Computed values

| compound | space group | system | functional | remark | result |
|---|---|---|---|---|---|
| trigonal MoTaCN | P31m, no. 157 | - | HSEsol | - | density of states within about 0.4 eV of the Fermi level 0.126 states/eV per atom |
| hexagonal niobium diselenide (NbSe₂) | P6₃/mmc, no. 194 | - | rVV10 | - | density of states within about 0.4 eV of the Fermi level 0.650 states/eV per atom |
| trigonal TiMoGeC₃ | P3m1, no. 156 | biaxially strained by +1.6% in the (0001) plane | OFR2 | - | density of states within about 0.4 eV of the Fermi level 0.199 states/eV per atom |
| TaNbPt2Pd8 | C2/m | +4.5% uniaxial strain along [100] | HSEsol+SOC | - | density of states within about 0.4 eV of the Fermi level 0.420 states/eV per atom |
| orthorhombic Ta₅Pd | Cmmm, no. 65 | - | OFR2 | - | density of states within about 0.4 eV of the Fermi level 0.912 states/eV per atom |
| orthorhombic Ti₂NbPd | Cmmm, no. 65 | - | OFR2 | - | density of states within about 0.4 eV of the Fermi level 0.980 states/eV per atom |
| orthorhombic ScAl₃AsS₃ | Immm, no. 71 | - | DFT-r2SCAN | - | density of states within about 0.4 eV of the Fermi level 0.487 states/eV per atom; highest zone-centre vibration of the computed cell 317.1 cm⁻¹ |
| tetragonal Ta₂Mo₄CrWN₄ | I4mm, no. 107 | - | DFT-HSE06 | - | density of states within about 0.4 eV of the Fermi level 0.187 states/eV per atom; spin polarisation near the Fermi level 6.32 %; largest spin moment on one atom 2.960 μB |
| rhombohedral B₆Si | R3̄m, no. 166 | - | DFT-PBEsol | - | density of states within about 0.4 eV of the Fermi level 0.145 states/eV per atom |
| famatinite Cu3SbS4 | I-42m | - | DFT-r2SCAN | - | density of states within about 0.4 eV of the Fermi level 0.240 states/eV per atom |
| orthorhombic Mg₃VO₄ | Cmmm, no. 65 | - | DFT-PBEsol | not the ground state | density of states within about 0.4 eV of the Fermi level 0.076 states/eV per atom; spin polarisation near the Fermi level 40.06 %; shear modulus (Hill average) 103.2 GPa; Young's modulus (Hill average) 251.1 GPa; largest spin moment on one atom 2.297 μB; Poisson's ratio (Hill average) 0.216 |
| tetragonal PtCoNi₂Ge₂ | P4mm, no. 99 | - | DFT-r2SCAN | - | density of states within about 0.4 eV of the Fermi level 0.789 states/eV per atom; highest zone-centre vibration of the computed cell 339.4 cm⁻¹; energy of mixing from PtNi3Ge2 and PtCo3Ge2 in the P4mm structure 32.94 meV/atom |
| NbTe2 | P63/mmc | - | optB88-vdW | - | density of states within about 0.4 eV of the Fermi level 0.703 states/eV per atom |
| monoclinic Pt₃S₂O₂Te₂ | Cm, no. 8 | - | DFT-r2SCAN | - | density of states within about 0.4 eV of the Fermi level 0.137 states/eV per atom; shear modulus (Hill average) 32.94 GPa; Young's modulus (Hill average) 82.01 GPa; highest zone-centre vibration of the computed cell 402.8 cm⁻¹; Poisson's ratio (Hill average) 0.245; longitudinal speed of sound in a polycrystal 3.190 km/s |
| rhombohedral La₆BiSe₁₂ | R3̄, no. 148 | - | DFT-PBEsol | - | density of states within about 0.4 eV of the Fermi level 0.358 states/eV per atom |
| orthorhombic BaNiRuGe₂ | F222, no. 22 | - | r2SCAN+rVV10 | - | density of states within about 0.4 eV of the Fermi level 0.346 states/eV per atom |
| trigonal Hf₂SnPtTe₈ | P3m1, no. 156 | - | optB86b-vdW | - | density of states within about 0.4 eV of the Fermi level 0.338 states/eV per atom |
| NbTaGe | Fmmm | - | DFT-HSE06 | - | density of states within about 0.4 eV of the Fermi level 0.418 states/eV per atom |
| La2TaNb3Ir4 | C222 | - | DFT-r2SCAN | - | density of states within about 0.4 eV of the Fermi level 0.606 states/eV per atom; highest zone-centre vibration of the computed cell 273.1 cm⁻¹; energy of mixing from LaTa2Ir2 and LaNb2Ir2 in the I4/mmm structure 0.685 meV/atom |
| Ti3SnN2 | P63/mmc | - | DFT-PBEsol | - | density of states within about 0.4 eV of the Fermi level 0.562 states/eV per atom; shear modulus (Hill average) 98.13 GPa; Young's modulus (Hill average) 248.7 GPa; elastic constant C11 289.0 GPa; elastic constant C12 69.37 GPa; elastic constant C13 150.2 GPa |
| monoclinic Mg₂NbPb | C2/m, no. 12 | - | DFT-HSE06 | - | density of states within about 0.4 eV of the Fermi level 0.427 states/eV per atom |
| orthorhombic TiCu₂ | Cmcm, no. 63 | - | vdW-DF-cx | - | density of states within about 0.4 eV of the Fermi level 0.611 states/eV per atom |
| trigonal Mo₂Sn₂PtS₁₀ | P3̄m1, no. 164 | - | TM | - | density of states within about 0.4 eV of the Fermi level 0.278 states/eV per atom; spin polarisation near the Fermi level -2.62 %; largest spin moment on one atom 0.108 μB |
| monoclinic AlTlBiAsTe₄ | P2/m, no. 10 | - | DFT-r2SCAN | - | density of states within about 0.4 eV of the Fermi level 0.288 states/eV per atom; highest zone-centre vibration of the computed cell 146.9 cm⁻¹ |